Calculated properties

Within DFT-r2SCAN, a neutral missing Zr atom in intermetallic Zr2Co2In (P4/mbm) (Zr-rich regime) (remark: ends as Co on Zr's site beside a vacancy of Co) is found to have a formation energy before geometry optimization of 4.11 eV and a Δμ_tot of 0.3 Bohr magnetons.

Within DFT-r2SCAN, a neutral missing Co atom in titanium cobalt arsenide TiCoAs (Pnma) (Co-rich regime) is found to have a formation energy before geometry optimization of 0.75 eV and a Δμ_tot of 0.0 Bohr magnetons.

Within DFT-r2SCAN, a neutral missing Li atom in Li4GeO4 (Cmcm) (Wyckoff position 8g (0.15, 0.27, 0.25), Li-rich limit) is found to have a formation energy before geometry optimization of 5.35 eV and a Δμ_tot of 1 Bohr magnetons.

Within DFT-r2SCAN, a neutral N vacancy in CsMn(SCN)3 (P21/c) (site 4e at 0.28 0.59 0.47, N-rich) is found to have a formation energy before geometry optimization of 3.96 eV and a Δμ_tot of 3 Bohr magnetons.

A neutral missing S atom in rubidium silver tantalum sulfide Rb2AgTaS4 (Fddd) (S-rich regime) was studied in r2SCAN+rVV10, where its formation energy before geometry optimization equals 4.04 eV and its Δμ_tot equals 0.0 Bohr magnetons.

Within DFT-r2SCAN, a neutral Zn vacancy in Ba2Zn4GaSi3 (P-4m2) (site 2g at 0 0.5 0.63, Zn-rich) (remark: ends as Ga on Zn's site beside a vacancy of Ga) is found to have a formation energy before geometry optimization of 1.71 eV.

Within r2SCAN+rVV10, a neutral missing Au atom in lanthanum gold antimonide La3Au3Sb4 (I-43d) (Au-rich regime) is found to have a formation energy before geometry optimization of 1.35 eV.

A neutral missing S atom in zinc sulfide ZnS (P3m1) (1c position, (x, y, z) = (2/3, 1/3, 0.38), sulfur-rich regime) was studied in DFT-r2SCAN, where its formation energy before geometry optimization equals 4.60 eV and its Δμ_tot equals 0.0 Bohr magnetons.

Within DFT-r2SCAN, a neutral Ge vacancy in Sc5Ge4 (Pnma) (site 8d at 0.22 0.04 0.03, Ge-rich) is found to have a formation energy before geometry optimization of 2.55 eV and a Δμ_tot of 0.0 Bohr magnetons.

Within DFT-r2SCAN, a neutral missing Tl atom in CrVO4-type TlPO4 (Tl-rich regime) is found to have a formation energy before geometry optimization of 7.96 eV and a Δμ_tot of 2.8 Bohr magnetons.

Within DFT-r2SCAN, a neutral missing Ga atom in intermetallic La2Au3Ga4Sn (P-4m2) (Wyckoff position 2g (0, 0.5, 0.85), Ga-rich limit) is found to have a formation energy before geometry optimization of 1.30 eV.

A neutral missing O atom in tungsten oxide WO3 (Pbcn) (8d site (0.22, 0.49, 0.01), O-rich conditions) was studied in DFT-r2SCAN, where its formation energy before geometry optimization equals 6.23 eV and its Δμ_tot equals 0.0 Bohr magnetons.

A neutral missing O atom in InTeO3Cl (P21/c) (Wyckoff position 4e at (0.18, 0.55, 0.75), O-rich limit) was studied in r2SCAN+rVV10, where its formation energy before geometry optimization equals 3.75 eV and its Δμ_tot equals 0.0 Bohr magnetons.

A neutral missing C atom in InZr2C MAX phase (C-rich regime) was studied in DFT-r2SCAN, where its formation energy before geometry optimization equals 3.71 eV and its Δμ_tot equals 0.0 Bohr magnetons.

Within DFT-r2SCAN, a neutral La vacancy in La3CuSnS7 (P63) (La-rich) is found to have a formation energy before geometry optimization of 10.05 eV.

A neutral missing Sc atom in scandium nickel germanide ScNiGe (Pnma) (Sc-rich regime) was studied in DFT-r2SCAN, where its formation energy before geometry optimization equals 3.90 eV and its Δμ_tot equals 0.0 Bohr magnetons.